Relaxed structures from a DFT study of these cases:
- the reaction Zr* + N2H4(g) → Zr(N2H4)* at the added Zr atom (originally bonded to 6 F) on β-ZrF4(100) with one added ZrF4 unit
- the reaction Zr(N2H4)* + 4 F* → ZrF4(N2H4)(g) at the added Zr atom (originally bonded to 6 F) on β-ZrF4(100) with one added ZrF4 unit
- the reaction Zr* + 4 F* → ZrF4(g) at the added Zr atom (originally bonded to 6 F) on β-ZrF4(100) with one added ZrF4 unit
- the reaction Zr* + 4 F* + N2H4(g) → ZrF4(N2H4)(g) at the added Zr atom (originally bonded to 6 F) on β-ZrF4(100) with one added ZrF4 unit
- the etch reaction ZrF4(s) + N2H4(g) → ZrF4(N2H4)(g) of bulk ZrF4 (C2/c)
- the added Zr atom (originally bonded to 6 F) carrying 1 N2H4 on β-ZrF4(100) with one added ZrF4 unit

They can include metastable forms and reference structures, such as a clean host or a free molecule. Learned potentials proposed many of the starting structures, and made any amorphous part.

A slab (132 F, 4 H, 2 N and 33 Zr atoms), relaxed in r2SCAN+rVV10 with the first 54 atoms held:
171
Lattice="12.5928 0 0 3.1541 12.1914 0 0 0 35" pbc="T T F"
F 8.293 0.229 6.013
F 3.203 1.425 6
F 3.574 6.325 6.014
F 11.076 7.521 6
F 10.513 4.226 6.604
F 6.764 6.041 6.618
F 5.794 10.322 6.604
F 14.638 12.137 6.617
F 1.495 4.386 6.896
F 9.369 10.482 6.896
F 5.878 0.895 7.079
F 13.751 6.991 7.079
F 4.005 3.724 7.285
F 11.879 9.819 7.285
Zr 4.113 1.719 7.613
Zr 2.83 5.574 7.57
Zr 11.987 7.815 7.613
Zr 10.704 11.67 7.57
F 10.845 2.102 8.087
F 6.126 8.197 8.088
F 8.74 5.354 8.188
F 4.021 11.45 8.188
F 11.486 5.972 8.32
F 6.767 12.068 8.32
F 4.787 5.819 8.4
F 12.66 11.915 8.4
Zr 11.532 0.152 8.48
Zr 10.416 4.125 8.471
Zr 6.812 6.248 8.48
Zr 5.697 10.221 8.471
F 7.436 0.999 9.049
F 2.662 2.151 9
F 2.717 7.094 9.049
F 10.536 8.247 9.001
F 0.376 1.393 9.327
F 5.309 2.244 9.284
F 8.855 3.015 9.265
F 12.305 3.808 9.312
F 6.688 4.335 9.289
F 8.249 7.488 9.327
F 13.182 8.34 9.285
F 4.135 9.111 9.265
F 7.586 9.904 9.312
F 14.561 10.431 9.289
F 2.225 4.56 9.396
F 10.1 10.656 9.396
F 10.72 0.757 10.428
Zr 7.088 2.545 10.386
Zr 1.327 2.974 10.4
F 10.132 5.055 10.414
F 6.001 6.853 10.428
Zr 2.369 8.641 10.386
Zr 9.201 9.069 10.4
F 5.413 11.15 10.414
F 6.189 0.962 11.432
F 1.842 1.192 11.449
F 14.045 7.053 11.433
F 11.018 9.461 11.414
F 8.637 1.634 11.489
F 3.098 3.353 11.478
F 5.623 3.493 11.547
F 8.034 4.044 11.464
F 13.389 4.637 11.542
F 9.707 7.299 11.462
F 3.917 7.737 11.507
F 3.319 10.142 11.473
F 12.293 2.447 11.569
F 7.556 8.551 11.558
F 13.517 9.559 11.577
F 8.681 10.723 11.561
Zr 9.381 5.388 12.345
F 7.486 6.177 12.348
Zr 4.669 11.485 12.341
F 12.222 0.089 12.364
Zr 10.607 1.461 12.366
F 10.307 3.484 12.364
Zr 5.898 7.559 12.37
F 5.58 9.584 12.395
F 5.077 5.7 12.773
F 11.385 5.695 12.774
F 6.672 11.794 12.763
F 12.982 11.778 12.767
F 4.596 1.793 13.147
F 10.581 11.342 13.071
Zr 4.299 3.814 13.155
F 2.675 5.17 13.15
Zr 13.389 5.986 13.159
F 12.455 7.898 13.239
Zr 12.142 9.92 13.155
Zr 8.683 12.1 13.167
F 10.351 8.99 13.755
F 2.218 7.396 13.859
F 1.512 0.631 13.967
F 6.882 1.302 13.958
F 9.299 1.792 13.974
F 2.638 2.816 13.996
F 13.064 4.018 14.02
F 8.662 4.297 14.006
F 9.348 6.702 13.995
F 4.63 7.909 14.025
F 11.802 1.845 14.083
F 6.223 3.664 14.056
F 7.131 7.938 14.067
F 14.085 9.781 14.076
F 8.319 10.238 14.08
F 3.938 10.409 14.068
F 4.891 0.262 15.149
Zr 0.984 2.303 15.113
Zr 7.825 2.729 15.122
F 4.133 4.528 15.095
F 12.837 6.225 15.106
Zr 8.899 8.45 15.102
Zr 3.061 8.797 15.07
F 11.907 10.608 15.097
F 10.814 7.721 15.818
F 8.153 0.897 16.131
F 13.919 8.243 16.13
F 0.252 0.668 16.2
F 2.671 1.419 16.216
F 9.579 3.076 16.196
F 3.496 6.995 16.151
F 6.091 2.328 16.294
F 1.9 3.802 16.251
F 7.481 4.404 16.343
F 4.763 9.167 16.338
F 7.365 9.212 16.303
F 9.754 9.942 16.281
F 12.155 3.048 16.475
F 8.403 6.961 16.48
F 15.214 10.262 16.484
F 13.36 11.875 16.805
Zr 3.339 5.111 17.018
Zr 4.548 1.181 17.078
F 5.398 5.483 17.076
Zr 12.38 7.237 17.074
Zr 11.25 11.237 17.145
F 11.475 5.409 17.193
F 14.068 5.946 17.292
F 6.821 11.473 17.328
F 4.052 3.189 17.446
F 12.192 9.415 17.404
F 6.243 0.012 17.457
Zr 15.093 11.843 17.794
Zr 7.281 5.777 17.885
F 6.238 7.593 17.949
Zr 5.998 9.683 17.873
Zr 10.712 3.517 17.96
F 4.445 11.232 18.053
F 9.188 4.964 18.152
F 10.576 7.581 18.305
F 11.724 1.552 18.459
F 9.347 2.484 18.778
F 10.232 10.188 18.827
F 11.889 11.996 18.761
F 3.477 5.377 18.881
F 13.022 7.416 18.917
F 4.364 1.139 18.959
F 7.774 9.54 18.956
F 6.694 4.69 19.304
F 8.207 6.971 19.387
F 14.584 10.899 19.352
F 11.555 4.208 19.549
F 5.185 9.33 19.548
Zr 9.465 8.573 19.736
H 12.318 8.248 20.238
H 11.321 6.354 20.448
N 11.465 8.368 20.796
N 10.789 7.092 20.912
F 8.974 9.024 21.526
H 11.64 8.786 21.701
H 10.613 6.851 21.88

A slab (132 F, 4 H, 2 N and 33 Zr atoms), relaxed in r2SCAN+rVV10 with the first 54 atoms held:
171
Lattice="12.5928 0 0 3.1541 12.1914 0 0 0 35" pbc="T T F"
F 8.293 0.229 6.013
F 3.203 1.425 6
F 3.574 6.325 6.014
F 11.076 7.521 6
F 10.513 4.226 6.604
F 6.764 6.041 6.618
F 5.794 10.322 6.604
F 14.638 12.137 6.617
F 1.495 4.386 6.896
F 9.369 10.482 6.896
F 5.878 0.895 7.079
F 13.751 6.991 7.079
F 4.005 3.724 7.285
F 11.879 9.819 7.285
Zr 4.113 1.719 7.613
Zr 2.83 5.574 7.57
Zr 11.987 7.815 7.613
Zr 10.704 11.67 7.57
F 10.845 2.102 8.087
F 6.126 8.197 8.088
F 8.74 5.354 8.188
F 4.021 11.45 8.188
F 11.486 5.972 8.32
F 6.767 12.068 8.32
F 4.787 5.819 8.4
F 12.66 11.915 8.4
Zr 11.532 0.152 8.48
Zr 10.416 4.125 8.471
Zr 6.812 6.248 8.48
Zr 5.697 10.221 8.471
F 7.436 0.999 9.049
F 2.662 2.151 9
F 2.717 7.094 9.049
F 10.536 8.247 9.001
F 0.376 1.393 9.327
F 5.309 2.244 9.284
F 8.855 3.015 9.265
F 12.305 3.808 9.312
F 6.688 4.335 9.289
F 8.249 7.488 9.327
F 13.182 8.34 9.285
F 4.135 9.111 9.265
F 7.586 9.904 9.312
F 14.561 10.431 9.289
F 2.225 4.56 9.396
F 10.1 10.656 9.396
F 10.72 0.757 10.428
Zr 7.088 2.545 10.386
Zr 1.327 2.974 10.4
F 10.132 5.055 10.414
F 6.001 6.853 10.428
Zr 2.369 8.641 10.386
Zr 9.201 9.069 10.4
F 5.413 11.15 10.414
F 14.064 7.059 11.439
F 11.019 9.438 11.416
F 6.199 0.977 11.455
F 1.84 1.195 11.457
F 8.642 1.626 11.484
F 3.098 3.361 11.488
F 5.617 3.501 11.543
F 8.037 4.029 11.466
F 9.71 7.302 11.452
F 3.923 7.739 11.51
F 3.32 10.14 11.474
F 8.676 10.734 11.54
F 12.289 2.455 11.566
F 13.411 4.637 11.557
F 7.55 8.557 11.554
F 13.516 9.579 11.571
Zr 9.383 5.385 12.332
F 7.49 6.173 12.311
Zr 4.67 11.484 12.35
F 12.228 0.097 12.352
Zr 10.608 1.466 12.364
F 10.303 3.484 12.367
Zr 5.89 7.559 12.372
F 5.581 9.594 12.416
F 5.086 5.703 12.81
F 11.392 5.686 12.768
F 6.675 11.809 12.76
F 13.003 11.781 12.778
F 10.596 11.335 12.999
Zr 12.153 9.923 13.127
F 4.628 1.795 13.176
Zr 4.303 3.808 13.167
F 2.684 5.178 13.203
Zr 13.394 5.994 13.18
F 12.452 7.894 13.191
Zr 8.692 12.089 13.17
F 10.429 9.022 13.848
F 9.364 6.724 13.945
F 2.219 7.433 13.872
F 1.497 0.61 13.99
F 9.286 1.8 13.967
F 2.624 2.795 13.976
F 6.265 3.629 14.03
F 13.057 4.026 14.037
F 8.657 4.328 14.01
F 7.134 7.898 14.037
F 8.347 10.206 14.032
F 6.903 1.217 14.067
F 11.796 1.843 14.085
F 4.634 7.947 14.05
F 14.005 9.76 14.141
F 3.883 10.407 14.074
F 4.858 0.232 15.139
Zr 0.978 2.304 15.123
Zr 7.842 2.754 15.142
F 4.181 4.456 15.119
F 12.838 6.263 15.113
Zr 8.887 8.399 15.093
Zr 3.059 8.804 15.129
F 11.896 10.815 15.084
F 10.73 7.656 15.856
F 9.634 3.157 16.124
F 3.529 6.945 16.113
F 0.197 0.688 16.241
F 8.278 0.947 16.242
F 2.639 1.422 16.224
F 1.919 3.811 16.224
F 14.012 8.214 16.234
F 7.315 9.181 16.195
F 9.72 9.976 16.232
F 6.093 2.314 16.277
F 7.483 4.365 16.413
F 8.329 6.903 16.413
F 12.174 3.073 16.488
F 4.657 9.2 16.475
F 15.055 10.416 16.451
Zr 4.533 1.194 17.048
Zr 3.346 5.109 17.042
Zr 11.182 11.194 17.009
F 5.404 5.486 17.136
Zr 12.365 7.235 17.141
F 12.141 9.399 17.165
F 6.847 11.478 17.239
F 11.463 5.402 17.274
F 14.064 5.924 17.33
F 6.28 0.041 17.403
F 4.045 3.172 17.461
F 13.098 11.783 17.633
Zr 6.131 9.687 17.906
Zr 15.174 11.827 17.909
Zr 10.708 3.47 17.956
Zr 7.301 5.803 17.961
F 6.209 7.621 17.981
F 4.508 11.221 18.054
F 9.179 4.884 18.235
F 10.593 7.681 18.323
F 11.785 1.555 18.479
F 9.334 2.302 18.598
F 8.066 9.588 18.658
F 10.564 10.468 18.791
F 4.401 1.087 18.926
F 3.455 5.337 18.906
F 13.025 7.557 18.898
F 8.27 7.035 19.275
F 6.687 4.722 19.373
F 11.485 4.095 19.588
F 14.909 11.005 19.575
F 5.568 9.536 19.692
Zr 9.641 8.695 19.888
H 10.147 5.921 20.338
H 12.19 6.179 20.822
N 10.279 6.719 20.957
F 11.074 9.293 20.997
F 8.364 8.87 21.28
N 11.602 6.574 21.549
H 9.614 6.576 21.715
H 11.938 7.523 21.687

A slab (132 F, 4 H, 2 N and 33 Zr atoms), relaxed in r2SCAN+rVV10 with the first 54 atoms held:
171
Lattice="12.5928 0 0 3.1541 12.1914 0 0 0 35" pbc="T T F"
F 8.293 0.229 6.013
F 3.203 1.425 6
F 3.574 6.325 6.014
F 11.076 7.521 6
F 10.513 4.226 6.604
F 6.764 6.041 6.618
F 5.794 10.322 6.604
F 14.638 12.137 6.617
F 1.495 4.386 6.896
F 9.369 10.482 6.896
F 5.878 0.895 7.079
F 13.751 6.991 7.079
F 4.005 3.724 7.285
F 11.879 9.819 7.285
Zr 4.113 1.719 7.613
Zr 2.83 5.574 7.57
Zr 11.987 7.815 7.613
Zr 10.704 11.67 7.57
F 10.845 2.102 8.087
F 6.126 8.197 8.088
F 8.74 5.354 8.188
F 4.021 11.45 8.188
F 11.486 5.972 8.32
F 6.767 12.068 8.32
F 4.787 5.819 8.4
F 12.66 11.915 8.4
Zr 11.532 0.152 8.48
Zr 10.416 4.125 8.471
Zr 6.812 6.248 8.48
Zr 5.697 10.221 8.471
F 7.436 0.999 9.049
F 2.662 2.151 9
F 2.717 7.094 9.049
F 10.536 8.247 9.001
F 0.376 1.393 9.327
F 5.309 2.244 9.284
F 8.855 3.015 9.265
F 12.305 3.808 9.312
F 6.688 4.335 9.289
F 8.249 7.488 9.327
F 13.182 8.34 9.285
F 4.135 9.111 9.265
F 7.586 9.904 9.312
F 14.561 10.431 9.289
F 2.225 4.56 9.396
F 10.1 10.656 9.396
F 10.72 0.757 10.428
Zr 7.088 2.545 10.386
Zr 1.327 2.974 10.4
F 10.132 5.055 10.414
F 6.001 6.853 10.428
Zr 2.369 8.641 10.386
Zr 9.201 9.069 10.4
F 5.413 11.15 10.414
F 6.198 0.96 11.442
F 1.831 1.187 11.448
F 11.008 9.464 11.428
F 8.639 1.641 11.482
F 3.096 3.334 11.481
F 5.619 3.489 11.543
F 8.03 4.054 11.459
F 13.385 4.638 11.543
F 14.064 7.061 11.453
F 9.711 7.301 11.458
F 3.925 7.743 11.509
F 3.316 10.142 11.476
F 8.687 10.732 11.55
F 12.289 2.448 11.566
F 7.561 8.553 11.57
F 13.506 9.569 11.555
Zr 9.384 5.393 12.34
Zr 4.667 11.483 12.344
F 12.218 0.087 12.374
Zr 10.609 1.465 12.363
F 10.305 3.49 12.366
F 7.491 6.19 12.359
Zr 5.897 7.559 12.375
F 5.581 9.583 12.4
F 12.972 11.78 12.747
F 5.077 5.7 12.761
F 11.387 5.699 12.766
F 6.67 11.799 12.752
F 2.674 5.158 13.121
Zr 12.16 9.917 13.148
F 10.571 11.316 13.116
F 4.601 1.79 13.156
Zr 4.297 3.814 13.154
Zr 13.388 5.979 13.177
F 12.482 7.899 13.228
Zr 8.679 12.09 13.169
F 10.403 8.967 13.801
F 2.224 7.346 13.923
F 1.517 0.638 13.964
F 6.879 1.291 13.965
F 9.291 1.795 13.952
F 2.657 2.816 14.029
F 6.219 3.673 14.045
F 13.078 4.016 14.03
F 8.644 4.32 13.993
F 9.365 6.718 13.993
F 4.62 7.902 14.029
F 14.131 9.759 14.034
F 8.283 10.188 14.026
F 11.803 1.854 14.079
F 7.113 7.929 14.108
F 3.952 10.412 14.079
F 4.869 0.222 15.147
Zr 0.984 2.294 15.124
Zr 7.826 2.744 15.104
F 4.127 4.584 15.082
F 12.779 6.233 15.108
Zr 8.898 8.451 15.1
Zr 3.066 8.796 15.085
F 12.019 10.634 15.086
F 10.729 7.75 15.972
F 8.193 0.93 16.122
F 9.595 3.127 16.122
F 13.878 8.263 16.115
F 9.786 10.099 16.078
F 0.221 0.648 16.18
F 2.648 1.396 16.241
F 6.072 2.32 16.241
F 3.501 7.05 16.224
F 1.903 3.801 16.259
F 4.83 9.212 16.311
F 7.457 4.378 16.359
F 8.368 6.916 16.444
F 7.489 9.218 16.442
F 12.158 3.038 16.476
F 15.229 10.244 16.511
F 13.349 11.881 16.883
Zr 3.341 5.12 17.02
Zr 4.546 1.184 17.07
F 5.398 5.51 17.075
Zr 12.393 7.236 17.136
Zr 11.242 11.259 17.068
F 11.486 5.405 17.246
F 14.067 5.949 17.298
F 6.273 0.081 17.433
F 4.065 3.194 17.408
F 12.114 9.426 17.409
F 6.857 11.463 17.388
Zr 15.116 11.832 17.822
Zr 10.705 3.486 17.947
Zr 7.283 5.762 17.888
Zr 5.987 9.68 17.912
F 6.275 7.6 17.98
F 4.477 11.273 18.069
F 9.171 4.914 18.167
F 11.756 1.525 18.466
F 10.628 7.476 18.523
F 9.321 2.365 18.627
F 9.995 10.155 18.579
F 11.794 11.832 18.817
F 3.48 5.337 18.884
F 13.112 7.588 18.883
F 4.403 1.174 18.955
F 7.639 9.574 19.214
F 6.672 4.702 19.315
F 14.55 10.87 19.348
F 8.263 6.968 19.363
F 11.567 4.031 19.547
F 4.992 9.256 19.464
Zr 9.441 8.61 19.693
H 12.217 9.249 19.878
N 11.492 9.128 20.586
H 11.399 11.122 20.661
H 11.879 8.425 21.215
N 11.41 10.365 21.342
F 9.084 8.586 21.562
H 10.531 10.356 21.85

A slab (132 F, 4 H, 2 N and 33 Zr atoms), relaxed in r2SCAN+rVV10 with the first 54 atoms held:
171
Lattice="12.5928 0 0 3.1541 12.1914 0 0 0 35" pbc="T T F"
F 8.293 0.229 6.013
F 3.203 1.425 6
F 3.574 6.325 6.014
F 11.076 7.521 6
F 10.513 4.226 6.604
F 6.764 6.041 6.618
F 5.794 10.322 6.604
F 14.638 12.137 6.617
F 1.495 4.386 6.896
F 9.369 10.482 6.896
F 5.878 0.895 7.079
F 13.751 6.991 7.079
F 4.005 3.724 7.285
F 11.879 9.819 7.285
Zr 4.113 1.719 7.613
Zr 2.83 5.574 7.57
Zr 11.987 7.815 7.613
Zr 10.704 11.67 7.57
F 10.845 2.102 8.087
F 6.126 8.197 8.088
F 8.74 5.354 8.188
F 4.021 11.45 8.188
F 11.486 5.972 8.32
F 6.767 12.068 8.32
F 4.787 5.819 8.4
F 12.66 11.915 8.4
Zr 11.532 0.152 8.48
Zr 10.416 4.125 8.471
Zr 6.812 6.248 8.48
Zr 5.697 10.221 8.471
F 7.436 0.999 9.049
F 2.662 2.151 9
F 2.717 7.094 9.049
F 10.536 8.247 9.001
F 0.376 1.393 9.327
F 5.309 2.244 9.284
F 8.855 3.015 9.265
F 12.305 3.808 9.312
F 6.688 4.335 9.289
F 8.249 7.488 9.327
F 13.182 8.34 9.285
F 4.135 9.111 9.265
F 7.586 9.904 9.312
F 14.561 10.431 9.289
F 2.225 4.56 9.396
F 10.1 10.656 9.396
F 10.72 0.757 10.428
Zr 7.088 2.545 10.386
Zr 1.327 2.974 10.4
F 10.132 5.055 10.414
F 6.001 6.853 10.428
Zr 2.369 8.641 10.386
Zr 9.201 9.069 10.4
F 5.413 11.15 10.414
F 6.213 0.953 11.443
F 1.823 1.189 11.442
F 14.067 7.054 11.443
F 8.641 1.645 11.488
F 3.087 3.325 11.503
F 8.03 4.054 11.466
F 13.378 4.648 11.521
F 9.703 7.292 11.457
F 3.917 7.737 11.493
F 10.987 9.457 11.459
F 3.31 10.15 11.463
F 8.687 10.742 11.541
F 12.279 2.458 11.562
F 5.63 3.478 11.565
F 7.56 8.558 11.565
F 13.5 9.56 11.558
Zr 4.662 11.492 12.34
F 12.209 0.096 12.375
Zr 10.603 1.464 12.373
F 10.294 3.489 12.393
Zr 9.379 5.386 12.357
F 7.492 6.191 12.37
Zr 5.891 7.559 12.359
F 5.569 9.582 12.392
F 5.09 5.687 12.744
F 11.39 5.692 12.767
F 6.664 11.799 12.754
F 12.96 11.775 12.752
F 4.6 1.787 13.139
F 2.684 5.153 13.1
Zr 13.4 5.972 13.143
Zr 4.309 3.816 13.181
F 12.494 7.888 13.219
Zr 12.16 9.91 13.166
F 10.56 11.292 13.157
Zr 8.678 12.092 13.163
F 2.217 7.316 13.946
F 10.44 8.927 13.879
F 1.512 0.67 13.958
F 6.874 1.288 13.98
F 9.285 1.776 13.981
F 13.104 4.017 14.003
F 8.633 4.3 14.046
F 9.373 6.725 13.982
F 4.585 7.874 13.976
F 14.136 9.747 14.028
F 8.266 10.172 13.991
F 3.913 10.438 14.029
F 11.8 1.877 14.076
F 2.702 2.831 14.1
F 6.204 3.657 14.119
F 7.077 7.952 14.085
F 4.844 0.226 15.133
Zr 0.976 2.315 15.142
F 4.138 4.658 15.092
F 12.765 6.224 15.087
Zr 8.842 8.454 15.097
Zr 3.084 8.8 15.067
F 12.048 10.588 15.111
Zr 7.828 2.708 15.169
F 4.924 9.3 16.04
F 9.754 10.147 15.994
F 13.926 8.267 16.11
F 12.761 0.655 16.164
F 8.149 0.822 16.16
F 9.6 3.009 16.196
F 8.195 6.826 16.244
F 10.563 7.73 16.169
F 2.581 1.425 16.277
F 6.073 2.241 16.285
F 1.892 3.903 16.257
F 3.567 7.087 16.263
F 12.177 3.068 16.473
F 7.49 4.273 16.526
F 7.5 9.201 16.48
F 2.712 10.235 16.546
Zr 12.386 7.207 17.013
Zr 4.502 1.141 17.058
Zr 3.37 5.14 17.052
F 11.394 5.407 17.085
Zr 11.184 11.141 17.112
F 13.285 11.751 17.05
F 5.431 5.436 17.19
F 6.778 11.455 17.244
F 4.045 3.161 17.378
F 14.1 6.074 17.405
F 12.158 9.342 17.384
F 9.348 12.164 17.506
Zr 5.848 9.668 17.814
Zr 15.131 11.836 17.846
Zr 7.351 5.866 17.925
F 6.204 7.615 17.933
Zr 10.723 3.547 17.972
F 4.52 11.417 18.138
F 9.228 5.026 18.224
F 11.681 1.54 18.408
F 9.976 9.807 18.48
F 9.344 2.528 18.817
F 4.318 9.046 18.77
F 3.452 5.235 18.926
F 12.196 7.229 18.878
F 11.562 11.799 18.896
F 4.39 1.106 18.963
F 8.429 7.368 19.002
F 7.165 9.711 19.322
F 11.825 4.051 19.419
F 6.796 5.087 19.547
F 14.63 11.054 19.488
H 9.456 12.003 19.87
Zr 9.093 9.018 20.181
H 11.217 11.032 20.604
N 9.212 11.313 20.575
F 10.355 7.774 20.86
N 10.402 10.669 21.095
H 8.662 11.74 21.311
F 8.108 9.162 21.816
H 10.492 10.792 22.097

A molecule (4 F, 4 H, 2 N and 1 Zr atoms), relaxed in r2SCAN+rVV10:
11
pbc="F F F"
Zr -0.853 1.15 0.582
F 0.059 2.335 -0.621
F -1.907 -0.262 -0.208
F 0.104 0.771 2.194
F -2.261 2.284 1.213
N 0.872 -0.319 -0.357
N 0.545 -1.715 -0.257
H 1.713 -0.167 0.191
H 1.076 -0.027 -1.312
H 1.088 -2.251 -0.924
H -0.436 -1.798 -0.501
